Crystal & System & Theory & Hf-O WBO (bond to leaving group) & Intrinsic atomic orbital partial charge on the central hafnium atom [e] & IAO charge q(O) of the leaving atom [e] & Hf-F WBO (newly formed bond) \\
\hline
first intermediate in the aqueous cleavage of the Hf-O bond of Hf(OH)3-OTi(OH)3 (a cluster model of doped or mixed HfO2) by HF & 3 further explicit waters, etchant at 1 mol/L, a path on which the metal first binds the new group; at this point: with the bond whole and a new group other than water on the metal & ωB97M-V/SMD//B3LYP-D4 & 0.61 & 1.75 & -0.77 & 0.68 \\